DFT results

Q: What does PBEsol give for NpAsS (space group P4/nmm)?
A: The crystal density is 9.997 g/cc, the mean NN distance is 2.717 Å, the a-axis length is 3.797 Å, the unit cell dimension c is 7.928 Å and the average distance from the S site to its 5 nearest neighbors is 2.736 Å.
In the lab, it shows a = 3.883, c = 8.344 Å (ZrSiS type).

Q: What does r2SCAN give for Pd₅Cu (space group #123)?
A: The crystal density is 11.43 g/cc, the mean NN distance is 2.684 Å, the a-axis length is 2.755 Å, the unit cell dimension c is 11.41 Å and the average distance from the Cu site to its 12 nearest neighbors is 2.661 Å.

Task: estimate the r2SCAN result for Zn3SiO (space group Imma).
Answer: crystal density 5.471 g/cc, mean NN distance 2.234 Å, a-axis length 5.281 Å, cell parameter along the b axis 9.355 Å, unit cell dimension c 5.903 Å and average distance from the Zn site to its 2 nearest neighbors 2.223 Å

Task: estimate the r2SCAN result for CrMn₈ (space group #139) (remark: doubtful: a missing or small moment may come from starting with too little spin, or none).
Answer: crystal density 8.575 g/cc, mean NN distance 2.414 Å, a-axis length 7.401 Å, unit cell dimension c 3.475 Å and average distance from the Mn site to its 12 nearest neighbors 2.460 Å